| Formula | Space group | Case | Theory | Remark | Result |
|---|---|---|---|---|---|
| wurtzite GaN | - | complex formed by a Be substitutional on Ga and a Zn substitutional on Ga (Be_Ga–Zn_Ga), charge -1, spin 1/2, about C1 symmetry, nucleus: Ga with 4 N at 1.95 to 1.97 Å, 4.59 Å from the atom with the most spin | DD-PBE0 on HSE06 geometries | - | atomic spin population (Voronoi partitioning) 0.006 electrons |
| 3C-GaP | - | complex formed by a P-site vacancy and H at an interstitial site (V_P–H_i), charge -1, spin 1/2, about Cs symmetry, nucleus: Ga with 1 H at 2.29 Å and 3 P at 2.39 to 2.40 Å, with the most spin | DD-PBE0 on HSE06 geometries | - | atomic spin population (Voronoi partitioning) 0.328 electrons |
| bixbyite Y2O3 | - | complex formed by a Ca substitutional on Y and a Ca substitutional on Y (Ca_Y–Ca_Y), charge -1, spin 1/2, on the Y site with 6 O at a mean 2.28 Å and the Y site with 6 O at a mean 2.28 Å, about C1 symmetry, nucleus: Y with 6 O at 2.25 to 2.29 Å, 2.29 Å from the atom with the most spin | HSE06 | this charge is never the stable one | atomic spin population (Voronoi partitioning) -0.011 electrons; PAW-sphere s spin population of the atom -0.002 electrons; local p-channel spin population (PAW-sphere projection) -0.007 electrons; d-orbital spin population in the atom's PAW sphere -0.013 electrons; f-projected spin magnetization within the atom's PAW sphere 0.001 electrons |
| diamond-cubic Ge | Fd-3m | interstitial Fe, at the measured lattice, charge +1, spin 3/2, about C3v symmetry, nucleus: Ge with 4 Ge at 2.44 to 2.45 Å, 4.75 Å from the atom with the most spin, mean of 3 alike | HSE06 | - | atomic spin population (Voronoi partitioning) 0.006 electrons; PAW-sphere s spin population of the atom 0.001 electrons; local p-channel spin population (PAW-sphere projection) 0.004 electrons |
| diamond (C) | - | substitutional Pt (Pt_C), charge +1, spin 1/2, about C3v symmetry, nucleus: Pt with 7 C at 1.86 to 2.52 Å, part of the defect, 1.86 Å from the atom with the most spin | PBEsol on HSE06 geometries | - | atomic spin population (Voronoi partitioning) 0.228 electrons |
| anatase TiO2 | I41/amd | Co on Ti's site, charge +2, spin 3/2, about C1 symmetry, nucleus: Co with 6 O at 1.76 to 1.93 Å, part of the defect and with the most spin | r2SCAN on HSE06 geometries | a lower, rearranged state exists | atomic spin population (Voronoi partitioning) 1.077 electrons |
| ferroelectric orthorhombic HfO2 | - | complex formed by a F substitutional on O and an Y substitutional on Hf (F_O–Y_Hf), charge +1, spin 1/2, on the O site with 3 Hf at a mean 2.10 Å, about C1 symmetry, nucleus: F with 2 Hf at 2.18 to 2.23 Å, 1 Y at 2.20 Å and 1 O at 2.40 Å, part of the defect, 3.16 Å from the atom with the most spin | HSE06 | the electron may be partly the host's own | atomic spin population (Voronoi partitioning) -0.001 electrons |
| α-Al₂O₃ | - | bismuth-on-aluminum substitution, charge +1, spin 1/2, about C3 symmetry, nucleus: Bi with 6 O at 2.08 to 2.22 Å, part of the defect and with the most spin | DD-PBE0 on HSE06 geometries | - | atomic spin population (Voronoi partitioning) 0.252 electrons |
| tetragonal rutile SnO2 | - | Cr substitutional on Sn (Cr_Sn), charge +1, spin 1/2, about D2h symmetry, nucleus: Sn with 6 O at 2.05 to 2.14 Å, 3.72 Å from the atom with the most spin, mean of 4 alike | DD-PBE0 on HSE06 geometries | the ground state is unsure | atomic spin population (Voronoi partitioning) 0.002 electrons |
| 4H-SiC | - | complex formed by a Be substitutional on Si and a vanadium substitutional on Si, 4H polytype, charge 0, spin 1/2, on the hexagonal site of Si and the quasi-cubic site of Si, about C1 symmetry, nucleus: V with 4 C at 1.85 to 1.97 Å, part of the defect, 4.45 Å from the atom with the most spin | HSE06 | - | atomic spin population (Voronoi partitioning) 0.011 electrons; local p-channel spin population (PAW-sphere projection) 0.001 electrons; d-orbital spin population in the atom's PAW sphere 0.009 electrons |
| 2H-AlN | - | complex formed by a Si substitutional on Al and a N-site vacancy (Si_Al–V_N), charge -3, spin 1/2, about Cs symmetry, nucleus: Al with 4 N at 1.83 to 2.03 Å, 2.77 Å from the atom with the most spin | r2SCAN on HSE06 geometries | - | atomic spin population (Voronoi partitioning) -0.005 electrons |
| beta-Si3N4 | P63/m | P on Si's site next to Ti on Si's site, charge -2, spin 1/2, about C1 symmetry, nucleus: Si with 4 N at 1.68 to 1.75 Å, 3.1 Å from the atom with the most spin, the higher in isotropic coupling's size of 2 such | PBEsol on HSE06 geometries | - | atomic spin population (Voronoi partitioning) 0.009 electrons |